Within optB88-vdW//rev-vdW-DF2, adsorbed SiHCl₃ on Si-terminated NbSi₂(101̄2) carrying 9.1 pre-adsorbed Cl per nm² (lateral cell area: 1.53 nm²) (remark: the same calculation in rev-vdW-DF2 missed its lab check on clean surfaces; the surface itself rearranges; the layer rearranges into a lower form than its reference; an adsorbed state may be short-lived; the layer has a lower arrangement that the search missed; the search may have missed a lower arrangement of the layer; may include a further rebuilding of the surface) is found to have an energy of adsorption (negative = exothermic) of -0.49 eV and an adsorption energy difference from the bare surface (positive if weaker) of 0.01 eV.